PBEsol on r2SCAN geometries predicts that P interstitial in a-Ti$_{38}$B$_{25}$N$_{37}$ (relaxed from the largest voids, site-averaged) (remark: the same calculation in r2SCAN missed its lab check; a learned potential made the glass; some hops don't start from their lowest state; single hops understate the barrier to diffusion) has a barrier of the easiest single hop of 1.41 eV and a solution energy at the easiest hop's saddle (against bulk P) of 1.72 eV.
DFT-r2SCAN predicts that the twin boundary on (60-61) in WC-type TaN (remark: not checked against measurements; a lower structure may exist) has a work of separation of 3.89 J/m².
HSE06 on r2SCAN geometries predicts that a Zn atom (bonded to 5 O; 3.38 Å from the defect) at an O vacancy holding one H (charge -1; as H on metal; the missing O was bonded to 2 In and 2 Zn; nearest metals Zn at 1.7 Å, In at 1.8 Å, Zn at 2.0 Å, In at 2.4 Å and In at 3.5 Å) in In-Ga-Zn oxide (amorphous, 2:1:3 metal atomic ratio) (remark: such values missed their lab check; a learned potential made the glass; it may ionize in a larger cell; metals trap two of the electrons, and in HSE06 such forms are almost never as stable as charge +1) has a quadrupole coupling C_Q of ⁶⁷Zn of -16.3 MHz.
harmonic transition-state theory on optB88-vdW//rev-vdW-DF2 gives the reaction Rh(MeCp)(chd)* → Rh(cyclo[C(CH2)CHCHCHCH])(chd)* + H* on Rh(111) precovered with 10.2 H per nm² (1.57 nm² cell, chd: 1,3-cyclohexadiene) (remark: the same calculation in rev-vdW-DF2 missed its lab check on clean surfaces' barriers; any barrier to entering the layer is left out; may be too fast, as any rise to the separated fragments isn't counted) a log10 of the reaction probability per collision from the gas (300 °C, if the layer doesn't block it) of 0.0.
DFT-HSE06 predicts that the La-Y pair (La$_\text{Hf}$–Y$_\text{Zr}$) in ordered Hf$_{0.5}$Zr$_{0.5}$O$_2$ [Pc] (polar orthorhombic phase, Hf and Zr in alternate (001) planes, charge -1, spin 1/2, about C1 symmetry, nucleus: O with 2 Hf at 2.05 to 2.12 Å and 1 Zr at 2.17 Å, 2.71 Å from the atom with the most spin) (remark: this charge is never the stable one; the defect's images may have set the spin's place) has an isotropic ¹⁷O hyperfine coupling a of -5.24 MHz, an axial ¹⁷O hyperfine coupling b (A∥ = a + 2b) of -5.82 MHz, a quadrupole coupling eQVzz/h of ¹⁷O of 1.11 MHz, a field-gradient asymmetry η of 0.61, a net spin on the atom (in its Voronoi cell) of 0.032 electrons and a net s spin on the atom (in its PAW sphere) of 0.001 electrons.
rev-vdW-DF2 predicts that outward diffusion of H at the Ru(10-11) surface (the most weakly bound atom of an adsorbed layer of 15.1 H atoms/nm² (10 per cell), with the others left on the surface, from its most stable site 2.15 to 4.3 Å deep to that up to 2.15 Å deep) (remark: not checked against measurements; not the effective barrier, as the route passes a lower minimum that would trap the atom) has an energy of the saddle point relative to the starting site (without zero-point energy) of 0.57 eV.
TASK on r2SCAN geometries gives Ti-doped α-Ga$_2$O$_3$ (R-3c) with 3.12% of the Ga sites substituted (1.3×10²¹ cm⁻³) (periodic charge-neutral dopants, lattice of the undoped crystal from r2SCAN, site point group 1, no spin-orbit coupling) (remark: not checked against measurements; another form is close in energy, and other methods may prefer it) a dopant scattering potential for electrons (rms matrix element times cell volume, between states 0.70 Å⁻¹ apart and 1.31 eV from the band edge) of 49 eV Å³.
rev-vdW-DF2 gives Hf-for-B substitution in a suspended h-BN monolayer (remark: depends on the cell's size; the electrons may not be bound; such values missed their lab check) a transition level above valence band (0/-1) of 4.72 eV and a transition level relative to the vacuum level (0/-1) of -1.26 eV.
DFT-PBEsol predicts that tetragonal HfO$_2$ in P42/nmc with La at 3.12% and Y at 3.12% of the cation sites and O vacancies at 1.56% of the O sites for charge neutrality (zero pressure, one Hf$_{30}$LaYO$_{63}$ SQS) (remark: not checked against measurements; the tetragonal cell is distorted, and is tetragonal only on average) has a shortest edge of the pseudocubic cell of 5.088 Å, a middle edge of the pseudocubic cell of 5.089 Å and a longest edge of the pseudocubic cell of 5.163 Å.
r2SCAN+rVV10 gives the band of the bend of OH bonded to Hf (the higher in wavenumber of 2 such; one mode per cell) at the reacting site before the step O-HfCl(OH)2* + H2O → O-Hf(OH)3* + HCl (earlier: HfCl4 binds at O-H and loses Cl as HCl, then H2O replaces the grafted group's Cl with OH, releasing HCl (twice)) on α-cristobalite SiO$_2$(101) with a single-silanol density of 4.9 nm⁻² (cell area 1.6 nm²) (remark: not checked against measurements; less sure, as it couples to atoms that were held) an infrared intensity (per cell, field normal to the surface) of 4.7 km/mol.
RPBE//rev-vdW-DF2 predicts that the reaction Mo(C$_6$H$_6$)(CO)$_3$* → Mo(cyclo[CCHCHCHCHCH])(CO)$_3$* + H* on CO-precovered Mo(110), CO density 9.1 nm⁻² (surface cell area 1.75 nm²) (remark: the barrier may be too high, as the path starts above the reactants' lowest state; it binds differently on the clean surface) has an energy of the transition state less that on the clean surface, both relative to the gas of 3.53 eV.
DFT-PBEsol gives F diffusion along the Σ3 (110) twist grain boundary in bcc W (remark: the same calculation in r2SCAN missed its lab check) an activation energy including any defect formation (along [1-12]) of 1.10 eV, an activation energy including any defect formation (along [1-1-1]) of 1.14 eV, an activation energy in the easiest direction minus the bulk's of 0.06 eV and an activation energy in the easiest direction minus the bulk's, plus the segregation energy of -0.91 eV.
DFT-HSE06 gives Al_Hf defect near the interface between amorphous HfO$_2$ and the amorphous Al$_2$O$_3$ beneath it (within a-HfO$_2$, 2.2 Å beyond interface 2, first shell of 6 O) (remark: one site in one model) a net spin moment (charge state -1) of 0.00 μB, a length of the Al atom's shortest bond, to O (charge state -1) of 1.730 Å and an intrinsic atomic orbital (IAO) charge of the Al atom (charge state -1) of 1.27 e.
HSE06-D3(BJ)//r2SCAN+rVV10 predicts that the ligand transfer Cl* + HBr → Br* + HCl, which hands Br to a top Hf atom (originally bonded to 4 O and 3 Cl) on chlorinated (-111)-oriented slab of monoclinic HfO$_2$ with 9.2 × 10¹⁴ chlorine atoms per cm² (1.31 nm² surface cell) (remark: r2SCAN+rVV10 missed its lab check on barriers; a lower path may exist; includes the strain of a crowded layer) has an activation barrier (from the adsorbed state) of 1.49 eV, a transition-state energy (relative to the separated reactants) of 1.20 eV and an overall barrier (largest rise from any state to a later one, desorption included) of 1.49 eV.
DFT-HSE06 gives interstitial Ni in Cu2O [Pn-3m] (in the lowest form on its migration path) (remark: a rival form or path lies close; not checked against measurements) a relaxation volume (charge 0) of 5.8 Å³.
r2SCAN+rVV10//rev-vdW-DF2 gives the fragmentation of adsorbed SiHCl$_3$ into adsorbed SiHCl$_2$ and one chlorine adatom on the Si-terminated (111) face of C54 TiSi$_2$ precovered with iodine at an areal density of 5.9 atoms/nm² (surface cell area 1.36 nm²) (remark: the same calculation in rev-vdW-DF2 missed its lab check on clean surfaces' barriers; the layer has a lower arrangement that the search missed; the surface itself rearranges; only an estimate, as no saddle converged) an activation barrier from the adsorbed reactant of 1.88 eV and an energy of the transition state relative to the gas-phase reactant of 1.53 eV.
HSE06 on r2SCAN geometries predicts that an O atom (bonded to 2 Ga and 1 Zn; to 2 Ga and 2 Zn without the defect; 3.09 Å from the defect) at interstitial H (charge -1; as H on metal; nearest metals Zn at 1.6 Å, Zn at 1.8 Å, Ga at 2.5 Å, Zn at 3.1 Å and Zn at 3.3 Å) in In-Ga-Zn oxide (amorphous, 1:3:6 metal atomic ratio) (remark: such values missed their lab check; a learned potential made the glass; usually not the lowest form at this charge) has a quadrupole coupling C_Q of ¹⁷O of -3.20 MHz.
ωB97M(2) with measured sublimation enthalpies and rev-vdW-DF2's formation energy of the solid gives the reaction 2 Ni(iPr-amd)2(g) + 7 AlI3(g) + 13/2 H2(g) → Ni2Al3(s) + 4 Al(iPr-amd)I2(g) + 13 HI(g) (iPr-amd: N,N'-diisopropylacetamidinate) (remark: the same calculation in ωB97M-V missed its lab check) a reaction enthalpy at 298 K of -0.52 eV.
B3LYP-D4/C-PCM gives the first transition state in the aqueous cleavage of the Ge-Ge bond of GeH3-GeH3 (a cluster model of germanium) by water (helped by NH3) (3 further explicit waters, etchant at 1 mol/L, direct path with no adduct; at this point: Ge-O forms, Ge-Ge breaks and H transfer) a Ge-Ge distance (bond to the leaving group) of 3.260 Å, a magnitude of the imaginary frequency of 48 cm-1, a Ge-O distance (forming bond) of 1.899 Å and an angle between the forming bond and the bond to the leaving group of 177 degrees.
r2SCAN+rVV10 gives a surface O atom (bonded to 3 La, and to Si of the adsorbate; 0.5 Å above the adsorbate-free surface's top heavy atom) beside reacted SiH2I2 (split into H2ISi (on La and O) and I (on La)) on bare hexagonal La2O3(0001) (coverage 0.83 per nm²) (remark: other products may be lower) a shortest bond length O-La of 2.59 Å, a longest bond length O-La of 2.68 Å and a bond length O-Si (to the adsorbate) of 1.62 Å.
r2SCAN+rVV10 predicts that the ligand transfer F* + TiCl4 → Cl* + TiFCl3, which hands Cl to a top Y atom (originally bonded to 8 F) on (010) YF$_3$ surface (1.66 nm² surface cell) (remark: the saddle may be that of another motion) has a zero-point correction to the activation barrier (from the adsorbed state) of -0.01 eV and a zero-point correction to the transition-state energy (relative to the separated reactants) of 0.02 eV.
r2SCAN-D4/SMD//B3LYP-D4 gives HF$_2$⁻-mediated Si–N bond breaking with NH$_4$⁺ participation in the SiCN model compound Si(CH$_3$)$_2$(NH$_2$)-NHSiH$_3$ in water (associative route in 1 M pre-associated etchant with 3 extra explicit solvent waters) (remark: this method missed its lab check; probably overstates the barrier, as another protonated group would leave first; ωB97M-V's Si-N barriers are far below those from measured etch rates) a Gibbs energy barrier at 25 °C (largest rise from the reactants or any minimum reached first) of 34.7 kJ/mol and a log10 of the Eyring rate per bond in s⁻¹ (25 °C, 1 mol/L of preassociated etchant) of 6.7.
r2SCAN on HSE06 geometries predicts that the Sc-Ti pair (Sc$_\text{Zr}$–Ti$_\text{Zr}$) in m-ZrO$_2$ (charge 0, spin 1/2, about C1 symmetry, nucleus: Sc with 7 O at 2.12 to 2.34 Å, part of the defect, 2.19 Å from the atom with the most spin) (remark: transition-metal guests' couplings missed their lab check; a lower, rearranged state exists) has an isotropic ⁴⁵Sc hyperfine coupling a of -14.1 MHz and an axial ⁴⁵Sc hyperfine coupling b (A∥ = a + 2b) of 0.44 MHz.
r2SCAN on HSE06 geometries gives the Hf-Si pair (Hf$_\text{Al}$–Si$_\text{Al}$) in aluminum nitride AlN (charge +1, spin 1/2, about C1 symmetry, nucleus: Al with 4 N at 1.86 to 1.94 Å, 2.94 Å from the atom with the most spin) (remark: sensitive to the k-mesh) a quadrupole coupling eQVzz/h of ²⁷Al of 5.90 MHz and a net spin on the atom (in its Voronoi cell) of 0.060 electrons.
transition-state theory on r2SCAN+rVV10 gives the reaction CH2CH(CH3)2* → H* + CH2C(CH3)2(g) (β-hydride elimination; the group's β H atom goes to a surface Ge atom that is two bonds from its site) at the two atoms of one dimer (Ge-CH2CH(CH3)2 and Ge-H) on otherwise bare Ge(001)-(2×1) (2.56 nm² surface cell) (remark: not checked against measurements; the products lie above the transition state) a log10 of the rate constant of crossing the barrier in s⁻¹ (300 °C) of 2.3, a log10 of the rate constant of crossing the barrier in s⁻¹ (400 °C) of 3.9 and a log10 of the rate constant of crossing the barrier in s⁻¹ (500 °C) of 5.2.
HSE06 on r2SCAN geometries gives an O atom (bonded to 2 Ga and 1 Zn; 3.01 Å from the defect) at an O vacancy (charge 0; the missing O was bonded to 3 In; nearest metals In at 1.4 Å, In at 2.1 Å, In at 2.2 Å, Ga at 3.1 Å and Zn at 3.3 Å) in In-Ga-Zn oxide (amorphous, 2:3:1 metal atomic ratio) (remark: such values missed their lab check; a learned potential made the glass) a quadrupole coupling C_Q of ¹⁷O of 5.86 MHz.
HSE06 on r2SCAN geometries gives an In atom (bonded to 5 O at 2.07 to 2.19 Å) in indium zinc oxide (amorphous, 1 In per 2 Zn) (defect-free, melt-quenched sample 3) (remark: such values missed their lab check, which had only other elements; a learned potential made the glass) a quadrupole coupling C_Q of ¹¹⁵In of 303 MHz.
r2SCAN ΔSCF on r2SCAN+rVV10 geometries predicts that a C atom (in C6H16NSi; bonded to 3 H and C; one of 4 alike) of reacted SiH3(NiPr2) (split into C6H16NSi (on Ga and O) and H (on Ga)) on bare (010) face of beta-Ga$_2$O$_3$ (adsorbed at an areal density of 0.73/nm²) (remark: not checked against measurements; the surface is metastable, as it has a lower form; other products may be lower) has a core-level C 1s binding-energy shift (relative to C bonded to 3 H and C in gaseous SiH3(NiPr2)) of 0.48 eV, an initial-state part of the C 1s shift (relative to C bonded to 3 H and C in gaseous SiH3(NiPr2)) of 1.38 eV and a final-state (screening) part of the C 1s shift (relative to C bonded to 3 H and C in gaseous SiH3(NiPr2)) of -0.90 eV.
RPBE on r2SCAN geometries gives vacancy-mediated Re diffusion in tungsten silicide WSi$_2$ [I4/mmm] (substitutional on the W site, paired with V_W) (remark: not checked against measurements; may not be converged with the cell's size; a structure wasn't relaxed in its final electronic state) a solute-vacancy binding energy (positive if they attract) of 0.13 eV.
DFT-HSE06 gives the Mg-Ti pair (Mg$_\text{Si}$–Ti$_\text{Si}$) in 4H-SiC (Si_k–Si_k site pair, M(q = -1) = 1 μ_B, M(q = -2) = 0 μ_B) a transition level above valence band (-1/-2) of 1.10 eV and a transition level below conduction band (-1/-2) of 2.04 eV.
DFT-r2SCAN predicts that an In atom (bonded to 5 O; to 6 O without the defect; 2.42 Å from the defect) at an O vacancy (charge +2; the missing O was bonded to 2 In and 2 Zn; nearest metals In at 2.2 Å, Zn at 2.2 Å, In at 2.4 Å, Zn at 2.5 Å and Zn at 3.2 Å) in amorphous In-Zn oxide (In:Zn = 1:5) (remark: not checked against measurements; a learned potential made the glass; the structure isn't a minimum in HSE06; without the cell's charged background, about 0.2 eV higher per unit of positive charge; with the core hole its sign may differ) has an initial-state In 1s binding-energy shift (relative to its element's mean in the defect-free film) of 0.28 eV and an initial-state In 1s binding-energy shift (relative to the same atom without the defect) of 0.43 eV.
r2SCAN + harmonic transition-state theory predicts that Si dangling bond back-bonded to two Si and one O near the HfSiO$_4$/Si(001) interface (0.6 Å into the Si from interface 2, the lower (001) face of Si against HfSiO4, total charge 0, reaction: Si-Cl + H2O → Si-OH + HCl) (remark: one path at one site in one model; more than one step, with one saddle converged; only H's modes are counted, with one too many at the saddle; no tunnelling; not checked against measurements) has a kinetic isotope effect on the forward rate, hydrogen over deuterium (at 125 °C) of 2.1, a kinetic isotope effect on the forward rate, hydrogen over deuterium (at 400 °C) of 1.5, a kinetic isotope effect on the reverse rate, hydrogen over deuterium (at 125 °C) of 1.0 and a kinetic isotope effect on the reverse rate, hydrogen over deuterium (at 400 °C) of 1.0.